Computed values

At the r²SCAN+DMFT at 600 K with no U on the anions level, orthorhombic SrReO4 (Cmcm, #63) (double counting: following, kelvin: 600, wavelength: 633) shows an Eg from paramagnetic DMFT optics of 0.0 eV.